First-principles data

Within r²SCAN, interstitial Ru in amorphous Y2O3 (EF − E_VBM = Eg/2) (remark: not checked against measurements; a learned potential made the glass) is found to have a most stable charge state of 2 e.

Within PBEsol on r2SCAN geometries, an extra W atom in amorphous phosphosilicate with eight Si per P (EF − E_VBM = Eg/2) (remark: not checked against measurements; the glass is a bond-switching model; no lower charge was tried) is found to have a most stable charge state of 0.00 e.

Interstitial Na at the 90° Shockley partial in Si (space group Fd-3m) (Burgers vector 1/6⟨112⟩, line along ⟨110⟩, glide plane (111), core structure: glide set, with the double-period reconstruction, one defect per 15.4 Å of line) was studied in HSE06 on r2SCAN geometries (remark: not checked against measurements), where its stable q (core site, EF − EV = Eg/2) equals 1 e and its thermodynamically stable defect charge state in bulk, midgap Fermi level equals 1 e.

Within PBEsol on r2SCAN geometries, interstitial Ni in amorphous Ta3N5 (EF − E_VBM = Eg/2) (remark: not checked against measurements; a learned potential made the glass; an electronic state is unsure; this method may prefer other sites) is found to have a most stable charge state of 2 e.

Within HSE06 on r2SCAN geometries, Ni_i at the P core of the Lomer edge dislocation in GaP (space group F-43m) (Burgers vector 1/2⟨110⟩, line along ⟨110⟩, glide plane (001), core structure: 5/7 ring, one defect per 15.4 Å of line) (remark: not checked against measurements; the crystal between the cell's cores is strongly sheared) is found to have a stable q (core site, EF − EV = Eg/2) of 0.00 e, a thermodynamically stable defect charge state in bulk, midgap Fermi level of 0.00 e, an ε(0/-2) − E_VBM,bulk at the core of 1.36 eV and a bulk defect level (+1/0) above Ev of 0.70 eV.

Within HSE06 on r2SCAN geometries, N_P at the P core of the 90° Shockley partial dislocation in InP (space group F-43m) (Burgers vector 1/6⟨112⟩, line along ⟨110⟩, glide plane (111), core structure: glide set, with the double-period reconstruction, one defect per 16.7 Å of line) (remark: not checked against measurements) is found to have a stable q (core site, EF − EV = Eg/2) of 0.00 e, a thermodynamically stable defect charge state in bulk, midgap Fermi level of 0.00 e and an ε(0/-2) − E_VBM,bulk at the core of 1.26 eV.

one excess Ge atom in organosilicate low-k dielectric (SiCOH) with 1/4 of bridges as CH2 (EF − E_VBM = Eg/2) was studied in PBEsol on r2SCAN geometries (remark: not checked against measurements; the glass is a bond-switching model; no lower charge was tried), where its most stable charge state equals 0.00 e.

Within DD-PBE0 on r2SCAN geometries, interstitial Sr in amorphous HfO2 (EF − E_VBM = Eg/2) (remark: not checked against measurements; a learned potential made the glass) is found to have a most stable charge state of 2 e.

Within HSE06 on r2SCAN geometries, B on Si's site at the threading edge (a-type) dislocation in SiC (space group P63mc) (4H polytype, Burgers vector 1/3⟨11-20⟩, line along [0001], glide plane (1-100), lowest core structure found, one defect per 10.1 Å of line) (remark: not checked against measurements) is found to have a stable q (core site, EF − EV = Eg/2) of -1 e, a thermodynamically stable defect charge state in bulk, midgap Fermi level of -1 e, an ε(0/-1) − E_VBM,bulk at the core of 1.36 eV and a bulk defect level (0/-1) above Ev of 0.15 eV.

Within PBEsol on r2SCAN geometries, interstitial Ag in amorphous Zn2SiO4 (EF − E_VBM = Eg/2) (remark: not checked against measurements; a learned potential made the glass) is found to have a most stable charge state of 1 e.

an extra Y atom in silicon-rich hydrogenated amorphous silicon nitride (SiN:H) with 13% H (Fermi level at mid-gap) was studied in r²SCAN (remark: not checked against measurements; the glass is a bond-switching model), where its most stable charge state equals 1 e.

Within DD-PBE0 on r2SCAN geometries, one excess Pb atom in organosilicate low-k dielectric (SiCOH) with 1/4 of bridges as CH2 (EF − E_VBM = Eg/2) (remark: not checked against measurements; the glass is a bond-switching model; no lower charge was tried) is found to have a most stable charge state of 1 e.

Within r2SCAN+rVV10 on r2SCAN geometries, interstitial Ga in amorphous Ta2O5 (EF − E_VBM = Eg/2) (remark: not checked against measurements; a learned potential made the glass) is found to have a most stable charge state of 3 e.

Within HSE06 on r2SCAN geometries, an extra Zn atom in amorphous WO3 (Fermi level at mid-gap) (remark: not checked against measurements; a learned potential made the glass) is found to have a most stable charge state of 2 e.

interstitial La in amorphous Si4O5N2 (EF − E_VBM = Eg/2) was studied in HSE06 on r2SCAN geometries (remark: not checked against measurements; a learned potential made the glass), where its most stable charge state equals 1 e.